Within MACE-MPA-0 (machine-learned potential), a (0 0 1) slab of LiI (lithium iodide) (Fm-3m, #225) (11.8-Å-thick slab) is found to have a surface energy per unit area of 0.1 J/m².
Within PBEsol, the (0 0 1) bcc chromium metal surface (9.9-Å-thick slab) (remark: doubtful) is found to have a surface energy per unit area of 4.0 J/m². In experiments on Cr (Im-3m), the mean surface energy is 2.3 J/m² (at the melting point).
the (0 0 1) ordered Sc<sub>0.5</sub>In<sub>0.5</sub>N surface (I4<sub>1</sub>/amd, #141) (6.8-Å-thick slab) was studied in PET-OMat-S (machine-learned potential), where its surface energy per unit area equals 0.9 J/m².
A (1 1 0) slab of Cu (copper) (Fm-3m, #225) (7.6-Å-thick slab) was studied in PBEsol, where its surface energy per unit area equals 1.9 J/m². Experimentally, Cu (Fm-3m) has a mean surface energy of 1.73 J/m².
A (1 1 0) slab of periclase (magnesia) (22.3-Å-thick slab) was studied in r2SCAN, where its surface energy per unit area equals 2.5 J/m². Measurements on MgO (Fm-3m) find a mean surface energy of 1.2 J/m² (approximate).
Within PBEsol, the (0 1 0) Ge<sub>2</sub>Si<sub>4</sub>W<sub>3</sub> surface (C2/m, #12) (9.2-Å-thick slab) is found to have a surface energy per unit area of 2.3 J/m².
the (11-20) 9R-zinc(II) sulfide surface (3.8-Å-thick slab) was studied in PET-OMat-S (machine-learned potential), where its surface energy per unit area equals 0.3 J/m².
the (1 1 0) rock-salt lead(II) selenide surface (Fm-3m, #225) (13.1-Å-thick slab) was studied in SevenNet-l3i5 (machine-learned potential), where its surface energy per unit area equals 0.3 J/m².
The (11-20) surface of ZrMoN2 (P-6m2) (7.4 Å film) was studied in PBEsol, where its surface energy per unit area equals 2.3 J/m².
Within r2SCAN+rVV10, the (10-10) hcp yttrium surface (12.5-Å-thick slab) is found to have a surface energy per unit area of 1.1 J/m².
Within revPBE, the (11-20) layered alpha-lithium metaaluminate surface (5.7-Å-thick slab) (remark: doubtful: it includes the strain energy of another functional's geometry) is found to have a surface energy per unit area of 2.0 J/m².
The (110) surface of TiTaO4 (I41md) (7.1 Å film) was studied in PET-OMat-S (machine-learned potential), where its surface energy per unit area equals 0.8 J/m².
Within AM05, the (0 0 1) ordered Sn<sub>0.5</sub>Ge<sub>0.5</sub>O<sub>2</sub> surface (P-42<sub>1</sub>m, #113) (12.2-Å-thick slab) (remark: doubtful: it includes the strain energy of another functional's geometry) is found to have a surface energy per unit area of 2.1 J/m².
Within r2SCAN, the (100) surface of LaScTe (P4/nmm) (11.1 Å film) is found to have a surface energy per unit area of 0.9 J/m².
Within LDA, the (1 1 0) rock-salt lanthanum monotelluride surface (Fm-3m, #225) (6.8-Å-thick slab) (remark: doubtful: it includes the strain energy of another functional's geometry) is found to have a surface energy per unit area of 0.8 J/m².
the (11-20) AuInSn surface (P3m1, #156) (3.7-Å-thick slab) was studied in PET-OMAD-S (machine-learned potential), where its surface energy per unit area equals 0.7 J/m².
Within PBE, the (0001) surface of beta-Si3N4 (P63/m) (4.4 Å film) (remark: doubtful: it includes the strain energy of another functional's geometry) is found to have a surface energy per unit area of 2.8 J/m². In experiments on Si3N4 (phase not stated), the mean surface energy is 1.8 J/m² (powder, clean, not oxidised).
Within PBE, the (1 0 0) ordered In<sub>0.5</sub>Ga<sub>0.5</sub>N surface (Pmn2<sub>1</sub>, #31) (6.8-Å-thick slab) is found to have a surface energy per unit area of 1.2 J/m².
The (001) surface of Cr2VTe4 (C2/m) (18.4 Å film) was studied in PET-OMat-S (machine-learned potential), where its surface energy per unit area equals 0.8 J/m².
Within MACE-MPA-0 (machine-learned potential), the (11-20) surface of AlB2-type VB2 (P6/mmm) (4.5 Å film) is found to have a surface energy per unit area of 3.0 J/m².
Within PBEsol, the (0 1 0) CSi<sub>4</sub> surface (C2/m, #12) (5.2-Å-thick slab) is found to have a surface energy per unit area of 1.3 J/m².
Within RPBE, the (0 0 1) Ag<sub>2</sub>HgSr surface (Cmcm, #63) (3.8-Å-thick slab) (remark: doubtful: it includes the strain energy of another functional's geometry) is found to have a surface energy per unit area of 0.7 J/m².
the (11-20) AgAu surface (R-3m, #166) (8.6-Å-thick slab) was studied in PET-MAD-S 1.6 (machine-learned potential), where its surface energy per unit area equals 1.1 J/m².
Within PET-OMat-S (machine-learned potential), the (11-20) Al<sub>2</sub>As<sub>2</sub>GaP surface (P3m1, #156) (7.9-Å-thick slab) is found to have a surface energy per unit area of 0.7 J/m².
Within PW91, the (010) surface of MgZnO2 (C2/m) (4.5 Å film) (remark: doubtful: it includes the strain energy of another functional's geometry) is found to have a surface energy per unit area of 2.2 J/m².
A (1 1 1) slab of Cs<sub>2</sub>GeCl<sub>6</sub> (caesium hexachlorogermanate) (Fm-3m, #225) (5.9-Å-thick slab) was studied in PW91 (remark: doubtful: it includes the strain energy of another functional's geometry), where its surface energy per unit area equals 0.0 J/m².
the (11-20) ordered CuIn<sub>0.5</sub>Al<sub>0.5</sub>O<sub>2</sub> surface (P-3m1, #164) (7.7-Å-thick slab) was studied in PBE+D3 (remark: doubtful: it includes the strain energy of another functional's geometry), where its surface energy per unit area equals 1.0 J/m².
the (1 1 0) ordered Ta<sub>0.5</sub>Nb<sub>0.5</sub>Ru surface (P4/mmm, #123) (8.7-Å-thick slab) was studied in PBEsol (remark: doubtful: it includes the strain energy of another functional's geometry), where its surface energy per unit area equals 2.7 J/m².
A (11-20) slab of TaP (tantalum monophosphide) (P-6m2, #187) (13.1-Å-thick slab) was studied in PBE (remark: doubtful: it includes the strain energy of another functional's geometry), where its surface energy per unit area equals 2.6 J/m².
Within r2SCAN, the (10-10) SSn<sub>3</sub>Te<sub>2</sub> surface (P-3m1, #164) (7.5-Å-thick slab) (remark: doubtful: it includes the strain energy of another functional's geometry) is found to have a surface energy per unit area of 0.2 J/m².
A (0001) slab of TaGe<sub>2</sub> (tantalum digermanide) (P6<sub>2</sub>22, #180) (11.2-Å-thick slab) was studied in BLYP (remark: doubtful: it includes the strain energy of another functional's geometry), where its surface energy per unit area equals 1.0 J/m².
Within PET-OMat-S (machine-learned potential), the (0 0 1) ClH<sub>4</sub>Rb<sub>5</sub> surface (I4/mmm, #139) (12.4-Å-thick slab) is found to have a surface energy per unit area of 0.1 J/m².